First-principles data

GaAl4As5 (Imm2), (100) surface, 4.1 Å film
functional: PBE
electron affinity: 3.65 eV

Cd$_{2}$HfSnO$_{6}$ (cadmium hafnium tin oxide) (Cm)
functional: PBEsol
mean atomic volume: 13.5 Å3/atom